Computed values

Crystal & Space group & Case & Functional & Remark & Result \\
\hline
BaSi4O9 & P-6c2 & Rh substituting for Si (4-fold site), 1 in 8 & DFT-r2SCAN & - & net spin magnetic moment per cell 1 μ_B; largest on-site spin moment 0.471 μ_B \\
Sc10Ge3Te3 & P-62m & neutral V_Sc defect (next to 2 Ge, 10 Sc and 3 Te), 32-atom cell & DFT-r2SCAN & - & average displacement of first-nearest-neighbor atoms away from the defect site -0.007 Å; maximum host-atom displacement Δr_max 0.169 Å \\
Mn2Fe4Ni & R-3m & - & DFT-PBEsol & - & length of lattice vector a 2.419 Å; lattice parameter c 41.72 Å; D_calc 9.237 g/cm^3; average nearest-neighbor distance 2.383 Å; minimum distance between any two atoms 2.374 Å \\
CaSnSeO6 & P312 & - & DFT-r2SCAN & - & direction-averaged hole mass m_h (harmonic mean) 3.929 mₑ \\
NaBa3Ta2O9 & P-3m1 & N_O defect (next to 2 Ta), 1 in 18 & DFT-PBEsol & - & energy of substitution 4.7 eV \\
(010) YRh2Bi2 surface & Pmmn & 9.5 Å film & TM & - & average DOS within approximately ±0.2 eV of the Fermi level 0.579 states/eV per atom \\
LuCuO2 & R-3m & - & MS1 & doubtful & direction-averaged hole mass m_h (harmonic mean) 2.966 mₑ \\
GdAgGe & P-62m & - & DFT-r2SCAN & - & formation energy from the elements -0.7 eV/atom \\
Y5Ru2Ga & Fmmm & Al_Ga defect, 1 in 4 & r²SCAN+rVV10 & - & energy of substitution 0.6 eV \\
Ti3Mo2Zn & P4/mmm & - & AM05 & doubtful: the average over energy may be far from the value at the Fermi level itself, and can even change the other way & average DOS within approximately ±0.2 eV of the Fermi level 1.191 states/eV per atom \\
Nb4AlC2As & P-6m2 & - & DFT (LDA) & - & average DOS within approximately ±0.4 eV of the Fermi level 0.380 states/eV per atom \\
(0001) Ag3In surface & P6_3/mmc & 9.5 Å film & PET-OMat-S (machine-learned potential) & - & surface energy γ 0.6 J/m² \\